First-principles data

DFT (LDA) gives CoIn2TiN4 in P-6m2 a net spin moment of 0.28 μB per atom.

DFT (LDA) gives intermetallic BaMnAu2 in P4/mmm a net spin moment of 1.04 μB per atom.